DFT results

Compound  System  Theory  Remark  Result
monolayer boron phosphide on a polar monolayer of α-In2Se3-type Ga2Se3  2×2 on √3×√3 cells, rotated by 30°, the polar layer strained to fit, as the polar layer's dipole switches from away from boron phosphide to toward it  optB86b-vdW  not checked against measurements; sensitive to the choice of valence shells  change in energy 0.85 meV/Å²
single-layer HfSe$_{2}$ stacked on polar single-layer In$_{2}$Te$_{3}$ with the α-In$_{2}$Se$_{3}$ structure  2×2 on √3×√3 cells, rotated by 30°, the polar layer strained to fit, as the polar layer's dipole switches from away from HfSe2 to toward it  rev-vdW-DF2  not checked against measurements; rough, as the gap is nearly or fully closed; sensitive to the choice of valence shells  change in energy 0.45 meV/Å²
single-layer PtSe$_{2}$ stacked on polar single-layer Ga$_{2}$S$_{3}$ with the α-In$_{2}$Se$_{3}$ structure  1×1 on 1×1 cells, the polar layer strained to fit, as the polar layer's dipole switches from away from PtSe2 to toward it  rev-vdW-DF2  not checked against measurements; sensitive to the choice of valence shells  change in energy 2.43 meV/Å²
single-layer PtSe$_{2}$ stacked on polar single-layer In$_{2}$Te$_{3}$ with the α-In$_{2}$Se$_{3}$ structure  2×2 on √3×√3 cells, rotated by 30°, the polar layer strained to fit, as the polar layer's dipole switches from away from PtSe2 to toward it  r2SCAN+rVV10  not checked against measurements  change in energy 0.85 meV/Å²; change in the electrostatic potential step (vacuum above minus below) 1.955 V; change in the conduction band offset (PtSe2's edge minus the polar layer's) -1.026 eV; change in the mean electrostatic potential at PtSe2's atoms relative to the polar layer's 0.945 V
AlTe/α-In$_{2}$Se$_{3}$ heterostructure (GaSe-type monolayer on polar monolayer)  1×1 on 1×1 cells, the polar layer strained to fit, as the polar layer's dipole switches from away from GaSe-type AlTe to toward it  optB86b-vdW  not checked against measurements; sensitive to the choice of valence shells  change in energy 1.72 meV/Å²
heterobilayer with SnSe$_{2}$ on top of polar CuBiP$_{2}$Se$_{6}$  √3×√3 on 1×1 cells, rotated by 30°, the polar layer strained to fit, as the polar layer's dipole switches from away from SnSe2 to toward it  r2SCAN+rVV10  not checked against measurements  change in energy -0.67 meV/Å²; change in the electrostatic potential step (vacuum above minus below) 0.532 V; change in the valence band offset (SnSe2's edge minus the polar layer's) -0.240 eV; change in the mean electrostatic potential at SnSe2's atoms relative to the polar layer's 0.254 V
monolayer GaSe-type InTe on a polar α-In$_{2}$Se$_{3}$-type Ga$_{2}$Se$_{3}$ monolayer  √3×√3 on 2×2 cells, rotated by 30°, the polar layer strained to fit, as the polar layer's dipole switches from away from GaSe-type InTe to toward it  HSE06-D3(BJ) on r2SCAN+rVV10 geometries  not checked against measurements  change in energy 1.16 meV/Å²; change in the electrostatic potential step (vacuum above minus below) 2.653 V
monolayer HfS2 on a polar monolayer of CuBiP2S6  √3×√3 on 1×1 cells, rotated by 30°, the polar layer strained to fit, as the polar layer's dipole switches from away from HfS2 to toward it  HSE06-D3(BJ) on r2SCAN+rVV10 geometries  not checked against measurements; probably too large, from the D3 term  change in energy -2.96 meV/Å²